With HSE06, we obtain for P_Si at a Si dangling-bond site backed by three O atoms near the SiO2/4H-SiC{0001} interface (4.6 Å from interface 1 on the amorphous SiO2 side, Si-face (0001) 4H-SiC/SiO2 interface) (remark: one site in one model; this method missed its lab check) a P-31 A_iso for the atom with the most unpaired spin in the +1 charge state of 2788.3 MHz.